First-principles data

## Ga–As bond oxidation in Ga(OH)2(H2O)-AsH2 (GaAs cluster model) by aqueous H2O2, 2 further explicit waters, etchant at 1 mol/L, a second alternative to the lowest path found, multistep oxidation
ωB97M-V/C-PCM//B3LYP-D4 results
remark: this method missed its lab check; probably too high, as this functional overestimates saddles with a long O-O bond; the metal has fewer neighbors than in many solids, so may react far more easily than its film; the metal may hold too few waters; ωB97M-V's barriers on metals are below measured ones
Gibbs energy barrier at 25 °C (largest rise from the reactants or any minimum reached first): 124.2 kJ/mol

## bare (101) surface of anatase TiO2, N atom (in C8H24N4Ta; bonded to 2 C and Ta, and to Ti of the surface; one of 3 alike) of the adsorbed product of the step Ta(NMe2)5 → Ta(NMe2)4* + NMe2*, adsorbed at a surface density of 0.86 × 10¹⁴ per cm²
HSE06 ΔSCF on r2SCAN+rVV10 geometries results
remark: not checked against measurements; the product may have lower forms
core-level N 1s binding-energy shift (relative to N bonded to 2 C and Ta in gaseous Ta(NMe2)5, a mean over 5 such atoms): 0.83 eV

## the reaction AlH2(acac)* → AlH2* + acac* on Al/Cu-terminated θ-CuAl2(101), acac: acetylacetonate
harmonic transition-state theory on rev-vdW-DF2 results
remark: this method missed its lab check on barriers; DFT didn't follow the whole path
log10 of the forward rate constant in s⁻¹ (200 °C): 3.4
log10 of the forward rate constant in s⁻¹ (300 °C): 5.3
log10 of the forward rate constant in s⁻¹ (400 °C): 6.6
log10 of the backward rate constant in s⁻¹ (300 °C, per site at unit coverages): 8.3
log10 of the reaction probability per collision from the gas (300 °C): -1.1

## β-Si3N4(0001) with 6.0 NH2 and 6.0 NH per nm², C atom (in C5H13O2Si; bonded to 3 H and O; 2.1 Å above the adsorbate-free surface's top heavy atom) of the adsorbed product of the step N-H* + Si(nPr)(OMe)3 → N-Si(nPr)(OMe)2* + MeOH, coverage 0.67 per nm²
HSE06 ΔSCF on r2SCAN+rVV10 geometries results
remark: not checked against measurements; the product may have lower forms
core-level C 1s binding-energy shift (relative to C bonded to 3 H and O in gaseous Si(nPr)(OMe)3, a mean over 3 such atoms): -1.54 eV

## amorphous SiO2 with 4.1 OH per nm², band of the umbrella of CH3 bonded to N (one mode per cell) at the reacting site after the step O-H* + (O)2Hf(NEtMe)2* → (O)3Hf(NEtMe)* + HNEtMe (earlier: Hf(NEtMe)4 binds at O-H and loses NEtMe as HNEtMe, then the grafted group loses NEtMe as HNEtMe to another O-H), 1.5 nm² cell
PBEsol results
remark: not checked against measurements; one small patch, and a learned potential made the glass; the product may have lower forms
infrared intensity (per cell, field normal to the surface): 1.8 km/mol

## solid Hf2(C6H15NSi)2(NMe2)4 (C6H15NSi has SMILES CC(C)(C)[Si](C)(C)[N-2]), molecular solid crystallizing in P21/c, primitive cell containing 2 formula units
PBE0-D4//rev-vdW-DF2 results
remark: the same calculation in rev-vdW-DF2 missed its lab check on differences between like compounds; melting and decomposition are ignored; this method overstates metal-organics' vapor pressures, on average over tenfold
log10 of the vapor pressure in Pa (25 °C): -1.0
log10 of the vapor pressure in Pa (125 °C): 4.3
log10 of the vapor pressure in Pa (175 °C): 6.1
log10 of the vapor pressure in Pa (225 °C): 7.5
sublimation temperature at a vapor pressure of 1 Torr: 349 K

## m-ZrO2, Ta-for-Zr substitution adjacent to a Ga-for-Zr substitution, charge +1, spin 1/2, about C1 symmetry, nucleus: O with 3 Zr at 2.04 to 2.18 Å, 2.93 Å from the atom with the most spin
HSE06 results
remark: a lower, rearranged state exists
isotropic ¹⁷O hyperfine coupling a: -3.80 MHz
axial ¹⁷O hyperfine coupling b (A∥ = a + 2b): -4.24 MHz
quadrupole coupling eQVzz/h of ¹⁷O: -0.94 MHz
field-gradient asymmetry η: 0.50
net spin on the atom (in its Voronoi cell): 0.023 electrons
net s spin on the atom (in its PAW sphere): 0.001 electrons

## pre-reaction complex of the gas-phase ligand exchange WO(CH3)3Cl + Al(CH3)3 → WO(CH3)4 + Al(CH3)2Cl, singlet state
r2SCAN-D4//ωB97X-D3(BJ) results
remark: not checked against measurements
enthalpy at 298 K relative to the separated reactants: -63.2 kJ/mol

## WF(OH)4(H2O)⁻ (aq), octahedral, spin multiplicity 3
ωB97M-V/SMD//B3LYP-D4 with 12 explicit outer waters results
total intrinsic atomic orbital charge on the outer waters: -0.27 e

## amorphous ternary oxide containing indium and gallium in a mole ratio of 1 to 5, O atom (bonded to 3 Ga at 1.89 to 1.90 Å), pristine, quenched model 4
r2SCAN with semicore states results
remark: such values missed their lab check; a learned potential made the glass
quadrupole coupling C_Q of ¹⁷O: 4.73 MHz

## GaP (space group F-43m), Ga-site As in the core of the 90° Ga-core Shockley partial, Burgers vector 1/6⟨112⟩, line along ⟨110⟩, glide plane (111), core structure: glide set, with the double-period reconstruction, one defect per 15.4 Å of line
dielectric-dependent r2SCAN hybrid on r2SCAN geometries results
remark: the same calculation in r2SCAN missed its lab check in Si; includes the potential of a charged line, which depends on the cell
binding energy to the dislocation (positive if they attract, Fermi level at mid-gap, charge +2 at the core and +1 in the bulk): 1.84 eV

## gaseous AsMe(tBu), name: (tert-butyl)(methyl)arsenic
ωB97M-V//ωB97X-D3(BJ) results
remark: not checked against measurements
adiabatic electron affinity: 0.84 eV